PBEsol+DMFT gives Mn3Ge (space group Pm-3m, no. 221) (+3% strain applied along the [001] axis) a max. long-lived d moment (PM state) of 2.026 μB and a largest instantaneous d-shell magnetic moment of 2.667 μB.
DFT-LDA predicts that ZrAu7 (space group Fm-3m, no. 225) has a lowest q = 0 optical phonon frequency ν_opt (minus sign if imaginary) of 59.99 cm-1.
r²SCAN gives Ti2SnN (space group P63/mmc, no. 194) (-2% equibiaxial strain in (0001)) an average volume per atom of 14.2 Å³/atom.
GGA-PBEsol gives VGaF3 (space group Pm-3m, no. 221) (-2% equibiaxial strain in (001)) a maximum local spin moment of 2.183 μB, a strain energy of 6.682 meV atom⁻¹ and a mean in-plane stress (negative in compression) of -4.079 GPa.